Calculated properties

rev-vdW-DF2 run on reaction BH3* + Cl* → BH2* + HCl* on the Cu(111) surface finished: B-H distance in the transition state (breaking bond) = 1.93 Å, H-Cl distance in the transition state (forming bond) = 1.48 Å, magnitude of the transition state's imaginary frequency (rigid slab) = 537 cm-1, net Bader charge on the adsorbate in the transition state = -0.42 e, zero-point correction to the forward barrier = -0.14 eV
rev-vdW-DF2 run on decomposition of surface-bound BH2 to surface-bound BH and hydrogen adatom on Mo(321) finished: B-H distance in the transition state (breaking bond) = 1.79 Å, magnitude of the transition state's imaginary frequency (rigid slab) = 763 cm-1, net Bader charge on the adsorbate in the transition state = -0.95 e, zero-point correction to the forward barrier = -0.09 eV